Computed values

Within HSE06 hybrid DFT, a (010) film of TiVO4 (about 8 Å thick ({100} on the underlying tetragonal axes)) (remark: doubtful) is found to have an ionization potential of 5.73 eV.

A neutral Ge-on-Fe antisite (Ge_Fe) in YFeGe₂ in No. 166 (periodic cell with 32 atoms) was studied in HISS (remark: not the ground state), where its density of states N(E) averaged over approximately EF ± 0.4 eV equals 0.280 states/eV per atom, its electron spin polarization in an energy window around EF equals -12.98 %, its M_tot per cell equals 13.51 μ_B and its maximum atom-resolved spin moment equals 2.866 μ_B.

Within PET-OMAD-S (machine-learned potential), In₄PAsBi₂ in No. 38 is found to have a GH of 16.77 GPa, a VRH Young's modulus of 44.72 GPa, a largest normal-mode wavenumber at the simulation cell's Brillouin-zone center of 274.1 cm⁻¹, a ν_VRH of 0.333, a polycrystalline P-wave velocity of 3.238 km/s and a speed of sound (shear waves, polycrystal) of 1.621 km/s.

Within r2SCAN+SOC, an Ag dopant on an Os site (Ag_Os) in Os₂B₃ in No. 194 (1 out of 16) (remark: doubtful: it includes the strain energy of another functional's geometry) is found to have a substitution energy E_sub of 4.01 eV.

Within HSE06 hybrid DFT, a sheet of W2O3I4 in C2/m (1 layer) (remark: doubtful: it includes the strain energy of another functional's geometry) is found to have a formation enthalpy of -1.07 eV per atom.

Within rev-vdW-DF2, a neutral interstitial C atom (Cᵢ) in ZrNbGe₂Sb₂ in No. 99 (24-atom cell, μi = μi(pure element)) is found to have an E_form of 2.19 eV.

A Fe dopant on a Se site (Fe_Se) (site 2 of 2) in β-selenium dioxide in No. 26 (1 out of 8) was studied in rVV10, where its calculated max. energy gap near EF equals 1.212 eV and its calculated energy gap between occupied and unoccupied states equals 1.212 eV.

The (311) facet of Ni₃Si (trinickel silicide) in No. 221 (film thickness 5.2 Å) was studied in r2SCAN meta-GGA, where its calculated energy gap equals 0.00 eV. In the lab, bulk Ni3Si (Pm-3m) shows a band gap of 0 eV (metallic, no gap).

Within GGA-PBEsol, the (110) facet of Mg₂PdAu₈ in No. 12 (film thickness 3.9 Å) is found to have a calculated energy gap of 0.00 eV.

Within GGA-PBEsol, the (100) surface of CoIn2 in Fddd (7.7 Å film) (remark: doubtful) is found to have an electron spin polarization in an energy window around EF of -35.06 %.

Within HSE06 hybrid DFT, a Zn dopant on an Al site (Zn_Al) (site 3 of 3) in Y₂RhAl₈ in No. 123 (x_Zn = 6.25%) is found to have a density of states N(E) averaged over approximately EF ± 0.4 eV of 0.257 states/eV per atom.

In4GeS3 in Pmmn was studied in vdW-DF3-opt2 (remark: doubtful: it includes the strain energy of another functional's geometry), where its formation enthalpy equals -0.37 eV per atom.

A neutral Hf monovacancy (V_Hf) (site 1 of 2) in Hf₃PtSe₈ in No. 12 (periodic cell with 36 atoms) was studied in GW (G0W0@r2SCAN), where its calculated energy gap between occupied and unoccupied states equals 0.725 eV.

Within HISS, Ca₃Ag₂Zn₇ in No. 166 is found to have a density of states N(E) averaged over approximately EF ± 0.4 eV of 0.372 states/eV per atom.

TaNbRh₆Co₆Al₂ in No. 44 was studied in r2SCAN meta-GGA, where its density of states N(E) averaged over approximately EF ± 0.4 eV equals 0.967 states/eV per atom and its excess enthalpy over a mechanical mixture of Amm2 TaRh₃Co₃Al and Amm2 NbRh₃Co₃Al equals 0.060 meV per atom.

A nanosheet of ZrSnS₄ in No. 11 (2-layer) was studied in HSE06+D3, where its CBM depth below vacuum equals 5.14 eV.

The (11-20) facet of MnRh₃Ga₂ in No. 164 (film thickness 8.5 Å) was studied in GGA-PBEsol, where its surface energy γ equals 1.98 J/m².

Within GGA-PBEsol, a neutral P-on-Rh antisite (P_Rh) in CaRhCoP₂ in No. 119 (25-atom cell, μi = μi(pure element)) is found to have an E_form of 2.73 eV.

Within MACE-MPA-0 (machine-learned potential), FeCo₅Ga₆ in No. 71 is found to have a GH of 77.59 GPa, a VRH Young's modulus of 202.1 GPa, a ν_VRH of 0.302, a polycrystalline P-wave velocity of 5.555 km/s, a speed of sound (shear waves, polycrystal) of 2.957 km/s and a ΘD (elastic) of 429.8 K.

Si substituting for Sb (next to 3 Al, 1 In and 2 Sb) in In2AlSb3 in P1 (1 in 18) was studied in GGA-PBEsol, where its substitution energy E_sub equals 0.61 eV.

A nanosheet of InSe₂ in No. 12 (2-layer) was studied in r2SCAN+D3(BJ), where its calculated lowest direct band-gap energy E_dir equals 0.992 eV.

Within HISS+SOC, the (100) facet of AgZnAsO₄ in No. 82 (film thickness 12.4 Å) is found to have a calculated energy gap of 3.65 eV.

Within HISS, the (110) surface of VNi5 in C2/m (12.5 Å film) is found to have a calculated energy gap of 0.00 eV.

A neutral Nb-on-Cr antisite (Nb_Cr) in Nb₂Cr in No. 139 (27-atom simulation cell, Cr-rich chemical potentials) was studied in HSE06 hybrid DFT (remark: doubtful: it includes the strain energy of another functional's geometry), where its E_form equals -1.04 eV.